HSE06 gives O_i point defect near the interface of a-Al2O3 on a-InGaZnO4 (2.3 Å into the amorphous InGaZnO4 from interface 1, bonded to 2 O at charge +2, bonded to 2 Ga + 1 Zn at charge -2) (remark: one site in one model; a metastable level; the glass itself may hold the carrier; the defect moves or rebonds away from this site; this method missed its lab check) a transition level above valence band of amorphous InGaZnO4 (+1/0) of 0.77 eV, a transition level below conduction band of amorphous InGaZnO4 (+1/0) of 1.85 eV, a transition level above valence band of amorphous Al2O3 (+1/0) of 0.36 eV and a transition level below conduction band of amorphous Al2O3 (+1/0) of 5.08 eV.

TASK predicts that an O vacancy with added H and F near the interface of amorphous SiO2 on amorphous InGaZnO4 (model 2) (1.7 Å into the amorphous SiO2 from interface 1) (remark: one site in one model; the defect moves or rebonds away from this site; the same calculation in HSE06 missed its lab check) has a transition level above valence band of amorphous InGaZnO4 (+2/0) of 0.74 eV.

HSE06 predicts that O_i point defect near the interface of a-HfO2 on a-InGaZnO4 (0.5 Å into the amorphous HfO2 from interface 1, bonded to 1 O + 1 Zn at charge +2, bonded to 1 Hf + 1 In + 1 Zn at charge -2) (remark: one site in one model; a metastable level; includes a wider rearrangement of the stack; the defect moves or rebonds away from this site; not converged with the cell's size; its depth differs with its charge; this method missed its lab check) has a transition level above valence band of amorphous InGaZnO4 (-1/-2) of 1.27 eV, a transition level below conduction band of amorphous InGaZnO4 (-1/-2) of 1.35 eV, a transition level above valence band of amorphous HfO2 (-1/-2) of 1.00 eV and a transition level below conduction band of amorphous HfO2 (-1/-2) of 4.56 eV.